DFT results

Q: What does r2SCAN+rVV10 give for B1-phase Al0.75Sc0.25N with In occupying 16.7% of cation sites (relaxed lattice parameters and positions (zero stress), one Al28Sc12In8N48 SQS, no configurational averaging)?
A: The volume per cation site is 19.65 Å3.

Q: What does r2SCAN+rVV10 give for wurtzite GaN with 4.17% Lu on the cation sublattice (σ = 0, Ga46Lu2N48 SQS (one configuration), lowest path found for P reversal of 48 f.u., no constraint on the path)?
A: The volume per cation site at the transition state is 23.57 Å3, the c/a (TS) is 1.644 and the calculated E_gap (at the transition state) is 2.18 eV.

Q: What does r2SCAN+rVV10 give for layered hexagonal phase of AlN containing zinc at 12.5% and zirconium at 12.5% of the cation sites, constrained to stay flat (relaxed lattice parameters and positions (zero stress), one Al36Zn6Zr6N48 SQS, no configurational averaging)?
A: The volume per cation site is 21.14 Å3 and the c-to-a ratio is 1.283.

Q: What does r2SCAN+rVV10 give for polar orthorhombic (Pca21) ZrO2 with Ti on 6.25% of the cation sites ((001) film at -3% biaxial strain, one quasi-random Zr30Ti2O64 cell)?
A: The volume per cation site is 32.26 Å3, the average polar anion displacement relative to the fluorite structure is 0.317 angstrom and the (σ_xx + σ_yy)/2 with z along the plane normal, tensile positive is -14.6 GPa.

Q: What does r2SCAN+rVV10 give for vacancy-compensated Al-doped Hf0.5Zr0.5O2 (monoclinic, P21/c) with 6.25% Al on cation sites and 1.56% vacancies on O sites (lattice-matched to the polar phase's (001) plane under 0% biaxial strain, own minimum-energy orientation, cation disorder from a single Hf15Zr15Al2O63 SQS)?
A: The volume per cation site is 34.18 Å3 and the (σ_xx + σ_yy)/2 with z along the plane normal, tensile positive is -0.2 GPa.

Q: What does r2SCAN+rVV10 give for tetragonal (P42/nmc) Hf0.5Zr0.5O2 with Ga on 6.25% of the cation sites and compensating vacancies on 1.56% of the O sites (clamped to the polar phase's (001) plane at -2% biaxial strain, in its own lowest orientation, one quasi-random Hf15Zr15Ga2O63 cell) (remark: the tetragonal cell is distorted, and is tetragonal only on average)?
A: The volume per cation site is 33.01 Å3 and the (σ_xx + σ_yy)/2 with z along the plane normal, tensile positive is -3.5 GPa.

Task: estimate the r2SCAN+rVV10 result for vacancy-compensated Gd-doped Pca2₁ Hf0.5Zr0.5O2, Gd on 6.25% of cation sites and vacancies on 1.56% of O sites (lattice-matched to the polar phase's (111) plane under -1% biaxial strain, own minimum-energy orientation, cation disorder from a single Hf15Zr15Gd2O63 SQS).
Answer: volume per cation site 33.59 Å3 and (σ_xx + σ_yy)/2 with z along the plane normal, tensile positive -3.6 GPa

Q: What does r2SCAN+rVV10 give for wurtzite Al0.67Sc0.33N with 8.33% B on the cation sublattice (film orientation (0001), -1% biaxial strain, Al28Sc16B4N48 simulation cell, one quasi-random structure)?
A: The volume per cation site is 22.26 Å3, the c-to-a ratio is 1.551, the internal parameter u averaged over the cell is 0.3979 and the (σ_xx + σ_yy)/2 with z along the plane normal, tensile positive is -3.1 GPa.

Task: estimate the r2SCAN+rVV10 result for tetragonal (P42/nmc) HfO2:Y with Y at a cation-site fraction of 6.25% and compensating V_O at an O-site fraction of 1.56% (lattice-matched to the polar phase's (001) plane under +1% biaxial strain, own minimum-energy orientation, cation disorder from a single Hf30Y2O63 SQS) (remark: the tetragonal cell is distorted, and is tetragonal only on average).
Answer: volume per cation site 34.21 Å3 and (σ_xx + σ_yy)/2 with z along the plane normal, tensile positive 1.0 GPa

Q: What does r2SCAN+rVV10 give for non-polar orthorhombic (Pbcn) HfO2 with Al on 6.25% of the cation sites, Ce on 3.12% of the cation sites and compensating vacancies on 1.56% of the O sites (stress-free, one quasi-random Hf29Al2CeO63 cell)?
A: The volume per cation site is 35.65 Å3.

Q: What does r2SCAN+rVV10 give for polar orthorhombic (Pca21) Hf0.5Zr0.5O2 with Si on 3.12% of the cation sites (stress-free, one quasi-random Zr16Hf15SiO64 cell)?
A: The volume per cation site is 33.31 Å3 and the average polar anion displacement relative to the fluorite structure is 0.275 angstrom.

Task: estimate the r2SCAN+rVV10 result for vacancy-compensated La-doped Pca2₁ HfO2, La on 6.25% of cation sites and vacancies on 1.56% of O sites (film orientation (001), +3% biaxial strain, Hf30La2O63 simulation cell, one quasi-random structure).
Answer: volume per cation site 35.29 Å3, average polar anion displacement relative to the fluorite structure 0.227 angstrom and (σ_xx + σ_yy)/2 with z along the plane normal, tensile positive 10.1 GPa

Q: What does r2SCAN+rVV10 give for polar orthorhombic (Pca21) Hf0.5Zr0.5O2 with Al on 12.5% of the cation sites, Ce on 6.25% of the cation sites and compensating vacancies on 3.12% of the O sites (stress-free, one quasi-random Hf13Zr13Al4Ce2O62 cell, lowest unconstrained path found for polarization reversal in 32 formula units)?
A: The volume per cation site at the transition state is 33.35 Å3 and the calculated E_gap (at the transition state) is 1.73 eV.

Task: estimate the r2SCAN+rVV10 result for P21/c ZrO2 with 6.25% of the cations replaced by Si (lattice-matched to the polar phase's (111) plane under +1% biaxial strain, own minimum-energy orientation, cation disorder from a single Zr30Si2O64 SQS) (remark: the monoclinic phase is strongly distorted).
Answer: volume per cation site 35.92 Å3 and (σ_xx + σ_yy)/2 with z along the plane normal, tensile positive 5.7 GPa

Task: estimate the r2SCAN+rVV10 result for polar orthorhombic (space group No. 29) Hf0.5Zr0.5O2 co-substituted with La (6.25% of cation sites) and Al (6.25% of cation sites) plus compensating O-site vacancies (3.12% of O sites) (all stresses relaxed to zero, one SQS model Hf14Zr14La2Al2O62, homogeneous (not domain-wall) switching with polar and spacer layers swapped) (remark: the polar phase is strongly distorted; includes an atom's hop to another site).
Answer: volume per cation site at the transition state 33.96 Å3 and calculated E_gap (at the transition state) 4.17 eV

Task: estimate the r2SCAN+rVV10 result for zinc blende AlN co-doped with 6.25% Zn and 2.08% Mo on the cation sites (relaxed lattice parameters and positions (zero stress), one Al44Zn3MoN48 SQS, no configurational averaging).
Answer: volume per cation site 21.10 Å3